Simulation summary

ordered Mg0.125Zn0.875Se (F-43m), substitutional Sb on the Se site (SbSe), an ordered alloy, on the 16e site with 4 Zn neighbours at a mean 2.47 Å
functional: DD-RSH-CAM
distance from the Sb atom to its nearest neighbour, Zn (charge 0): 2.56 Å
displacement of the Sb atom from the lattice site (charge 0): 0.08 Å
distance from the Sb atom to its nearest neighbour, Zn (charge -1): 2.53 Å
displacement of the Sb atom from the lattice site (charge -1): 0.01 Å